With r2SCAN+D3(BJ), we obtain for Y4SiAs2Se [I-4m2, #119] a density of electronic states g(E) within roughly 0.2 eV on either side of the Fermi level of 0.130 states/eV per atom.
With GGA-PBEsol, we obtain for the (001) surface plane of Mn6Co5Pt [Immm, #71] (12.1 Å film) a density of electronic states g(E) within roughly 0.2 eV on either side of the Fermi level of 0.997 states/eV per atom, a spin polarization around the Fermi energy of 42.08 % and a largest atomic spin magnetic moment of 3.437 Bohr magnetons.
With GGA-PBEsol, we obtain for the (100) surface plane of AuSn5Sb4 [I4/mmm, #139] (6.4 Å film) (remark: doubtful) a density of electronic states g(E) within roughly 0.2 eV on either side of the Fermi level of 0.467 states/eV per atom.
Calculations on Ni2B (dinickel boride) [Fm-3m, #225] with GGA-PBEsol yield a density of electronic states g(E) within roughly 0.2 eV on either side of the Fermi level of 0.393 states/eV per atom and a mean Fermi velocity ⟨vF⟩ of 5.314 10⁵ m/s.
Calculations on Ru3Ir [Imm2, #44] with GGA-PBEsol yield a density of electronic states g(E) within roughly 0.2 eV on either side of the Fermi level of 0.787 states/eV per atom and a mean Fermi velocity ⟨vF⟩ of 5.951 10⁵ m/s.
With SCAN+rVV10, we obtain for Sc6Te2Se [C2/m, #12] a density of electronic states g(E) within roughly 0.2 eV on either side of the Fermi level of 0.715 states/eV per atom.
With LDA, we obtain for the (100) surface of Sc2Pt2In [P4/mbm] (11.3 Å film) (remark: doubtful) a density of electronic states g(E) within roughly 0.2 eV on either side of the Fermi level of 0.531 states/eV per atom.
With GGA-PBEsol, we obtain for the (100) surface plane of HfRuPdGa [I-4m2, #119] (4.2 Å film) a density of electronic states g(E) within roughly 0.2 eV on either side of the Fermi level of 0.641 states/eV per atom.
Calculations on the (10-10) surface plane of Mg3Y3PdCu2 [P-62m, #189] (19.2 Å film) with r²SCAN yield a density of electronic states g(E) within roughly 0.2 eV on either side of the Fermi level of 0.922 states/eV per atom.
Calculations on a slab model of the (110) surface of AgIn5 (about 9 Å thick) with LDA (remark: doubtful) yield a density of electronic states g(E) within roughly 0.2 eV on either side of the Fermi level of 0.450 states/eV per atom.
With PBEsol+SOC, we obtain for a slab model of the (001) surface of Nb2Cu (about 9 Å thick) a density of electronic states g(E) within roughly 0.2 eV on either side of the Fermi level of 1.082 states/eV per atom.
Calculations on the (010) surface of SrZn2Sn2 [P21/m] (6.8 Å film) with HSE (remark: doubtful) yield a density of electronic states g(E) within roughly 0.2 eV on either side of the Fermi level of 0.355 states/eV per atom.